Computed values

1. LaCoIn5 [P4/mmm]: HSE06 formation enthalpy -0.27 eV per atom
2. In₃GaAlP₅ [Cm, no. 8]: TM formation enthalpy -0.27 eV per atom
3. YPt2Li [I4/mmm]: PBEsol formation enthalpy -0.85 eV per atom
4. CsNbF₃ [Pm3̄m, no. 221]: GAM formation enthalpy -2.03 eV per atom